At the r²SCAN level, Ni3NCl2I (space group Pm) (remark: doubtful) shows a magnetic moment per atom of 0.00 μB per atom.
At the r²SCAN level, ordered Sr₂.₅Ca₀.₅SnO (space group I4/mmm, tetragonal) shows a mean atomic volume of 26.4 Å^3/atom.
At the r²SCAN+D3(BJ) level, AlGaInAs₃ (space group P3m1, trigonal) (+3% strain applied along the [0001] axis) shows a calculated energy gap of 0.53 eV.
According to SevenNet-l3i5 (machine-learned potential), CaNiSn (space group P4/nmm) has a formation energy per atom of -0.47 eV/atom.
At the AM05 level, VWTa₂P₄ (space group P-6m2, hexagonal) shows a density of electronic states g(E) within roughly 0.2 eV on either side of the Fermi level of 0.361 states/eV per atom.
At the HSE06 level, Cs2BaCl4 (space group I4/mmm) shows an electron band mass of 0.46 m_e.
According to LDA, As₂SSe₂ (space group R-3m, rhombohedral) (remark: without LO-TO splitting) has a highest optical phonon frequency at Γ of 263 1/cm.
According to r²SCAN, Rb2AuCuTe2 (space group C2/m) has a lowest optical-branch frequency at the BZ center (negative for an imaginary mode) of 15.48 1/cm.
At the vdW-DF2 level, Cr₂MnSe₄ (space group P-1, triclinic) shows a largest single-site spin moment (m_max) of 3.773 μ_B.
According to EAM (force field), Al₄CuW (space group I4/mmm, tetragonal) has a C11 of 66.02 GPa, a C12 of 74.50 GPa, a C13 of 67.32 GPa, a C33 of 156.8 GPa and a C44 of 26.56 GPa.
At the BEEF-vdW level, ScSn (space group Cmcm) shows a calculated energy gap of 0.00 eV.
According to r²SCAN, K2H2IBr3 (space group P3m1) has a harmonic average of the effective mass of holes over crystal directions of 2.699 m_e, a largest normal-mode wavenumber at the simulation cell's Brillouin-zone center of 1411 1/cm and an E_mix (ref. KHBr₂ and KHI₂, both P63/mmc) of 2.009 meV atom⁻¹.
According to r²SCAN, TiScB₄ (space group P6/mmm, hexagonal) (1/1 superlattice) has a basal-plane ρe-ph at 300 K of 6.745 uOhm cm, a λ of 0.252 and a mean free path of electrons at 300 K of 17.30 nm.
At the HISS level, Pt₃NiBa₈ (space group R-3m, rhombohedral) shows a density of electronic states g(E) within roughly 0.4 eV on either side of the Fermi level of 0.534 states/eV per atom and an E_mix (ref. Ba₂Pt and Ba₂Ni, both R-3m) of 1.095 meV atom⁻¹.
According to SevenNet-l3i5 (machine-learned potential), NiCo₂Au₃O₆ (space group C2/m, monoclinic) (remark: not the ground state) has a mean atomic volume of 11.7 Å^3/atom.
According to GLLB-SC, MgCN₂ (space group R-3m, rhombohedral) (pressure: 8 GPa) (remark: doubtful: the differences between the cells may be largely numerical noise or rounding) has an electron band mass of 1.07 m_e.
According to HSE06, Zn2Pb2SeS3 (space group Pm) has a calculated energy gap of 2.49 eV.
According to GW (G0W0 from HSE06), C2Cl4S2 (space group P21/c) has a calculated energy gap of 5.92 eV.
At the PBEsol level, Co₂IrNb (space group P4/mmm, tetragonal) (+0.8% (110) biaxial strain) shows a lowest optical-branch frequency at the BZ center (negative for an imaginary mode) of 145.3 1/cm, a λ of 0.239 and a mean free path of electrons at 300 K of 9.707 nm.
At the PBEsol+DMFT level, Pd₂Au₃NiCr₂ (space group Fmmm, orthorhombic) shows a largest persistent d-electron local moment in the paramagnet of 4.304 μ_B and a max. instantaneous d moment of 4.393 μ_B.
According to r²SCAN, CsAgSn2O3 (space group C2) has a static εr of 8.9.
At the LDA level, ZnNiPtLa (space group R3m, rhombohedral) shows a mean atomic volume of 18.5 Å^3/atom.
According to optB86b-vdW, Al₃ScAsS₃ (space group Immm, orthorhombic) (remark: doubtful: it includes the strain energy of another functional's geometry) has an E_mix (ref. Sc₄AsS₃ and Al₄AsS₃, both I4/mmm) of 88.70 meV atom⁻¹.
At the MACE-MPA-0 (machine-learned potential) level, ordered Hg₀.₂Zn₀.₈Te (space group R3m, rhombohedral) (-1.5% strain applied along the [1-100] axis) shows an elastic strain energy of 1.092 meV atom⁻¹ and a stress along the uniaxial loading direction (positive for tension) of -0.740 GPa.